Computed values

LAK on r2SCAN geometries predicts that a Ga atom (bonded to 4 O; 3.48 Å from the defect) at interstitial H (charge +1; as a hydroxyl; nearest metals Zn at 2.4 Å, Zn at 2.5 Å, In at 2.7 Å, Ga at 3.5 Å and In at 3.6 Å) in amorphous InGaZnO4 of low density (5.24 g/cm³) (remark: such values missed their lab check; a learned potential made the glass) has a quadrupole interaction constant C_Q of the ⁷¹Ga nucleus of 21.5 MHz. ωB97M-V/SMD//B3LYP-D4 with 12 explicit outer waters gives the aqueous half-reaction [Cu(H2O)6]²⁺ + e⁻ ⇌ [Cu(H2O)4]⁺ + 2 H2O (remark: the method's mean absolute error on like measurements is 0.19 V) a standard-state reduction potential referenced to SHE of 0.24 V. r2SCAN with HSE06 band edges gives interstitial Al in tetragonal PbTiO3 in P4mm (remark: a lower state may be missing; a further charge may be stable) a most positive stable charge of 3 e and a lowest stable charge state of 1 e. RPBE//rev-vdW-DF2 predicts that decomposition of adsorbed CCCO to adsorbed C2 and adsorbed CO on the Ru(10-15) surface (remark: not checked against measurements) has an energy of reaction with all species adsorbed separately of -0.62 eV. r2SCAN+rVV10 gives the reaction Si-O + H2 → Si-H + H-O of one molecule with one Si-O bond in amorphous Si28B6P4O75 (BPSG, 3 B : 2 P : 14 Si) (at one 1.62 Å bond selected for low product energy, attacked Si coordinated by 4 O, leaving O by 1 B and 1 Si, Si–O–B angle 121°) (remark: barely checked against measurements; the glass is a bond-switching model; other bonds change too; probably about 0.2 eV too low, to judge by coupled cluster on molecules; includes a lasting rearrangement of the glass) a ΔE‡ (relative to the separated gas molecule and glass) of 2.29 eV. r2SCAN-D4//ωB97X-D3(BJ) predicts that the abstraction SiH2Cl2(g) + CF3(g) → SiHCl2(g) + CHF3(g) (remark: the same calculation in ωB97M-V missed its lab check on activation energies) has a 298 K activation enthalpy for the doublet channel measured from the separated-reactant asymptote of 6.5 kJ/mol. DFT-PBEsol predicts that interstitial carbon at the coincidence boundary between RuAl(110) and the N-terminated TiN(111) surface (1 solute per 1.64 nm², 13:21 surface unit cell match, twist angle 11.3°, TiN strain 1.7% and -1.2%) (remark: the same calculation in r2SCAN missed its lab check; an idealized interface, with no sites tried inside the TiN) has a solute-induced change in the work of separation per solute atom in the Rice-Wang model, solute on the TiN side after fracture (negative = embrittling) of -1.09 eV. DFT (LDA) predicts that an anatase-phase TiO2/ZrO2 superlattice with (001) interfaces (2 and 2 cation planes in turn, stress-free, space group P21/m, the ideal anatase cell's axes a ≤ b, single domain at 0 K and fixed strain) (remark: the same calculation in r2SCAN+rVV10 missed its lab check) has an average static permittivity ⟨εs⟩ of 27.4, a cross-plane static dielectric constant κ of 17.8, a static dielectric constant ε0 in the a direction of 38.5, a static dielectric constant along b of 25.4 and a static k value in the c direction of 18.2.